PBEsol on HSE06 geometries predicts that the Al-F pair (Al_{Si}–F_{O}) in alpha-quartz SiO2 (charge +1, spin 1/2, about C1 symmetry, nucleus: O with 1 Si at 1.63 Å and 1 Al at 1.70 Å, 2.62 Å from the atom with the most spin) (remark: HSE06, which gave the structure, may spread the hole too far) has an isotropic ¹⁷O hyperfine coupling a of -7.91 MHz, an axial ¹⁷O hyperfine coupling b (A∥ = a + 2b) of -36.6 MHz, a quadrupole coupling eQVzz/h of ¹⁷O of 4.63 MHz and a net spin on the atom (in its Voronoi cell) of 0.239 electrons.
transition-state theory on rev-vdW-DF2//r²SCAN+rVV10 gives bis(cyclopentadienyl)dihydridomolybdenum adsorbed on a full inhibitor layer of butanethiol (bound by BuSH → C4H9S* + ½ H2; 5.9 per nm²), less one molecule per cell, on Mo (110), bare (in-plane cell area 1.54 nm²) (remark: not checked against measurements; with estimated vibrations) a log10 of the rate constant of molecular desorption in s⁻¹ (150 °C) of 12.6.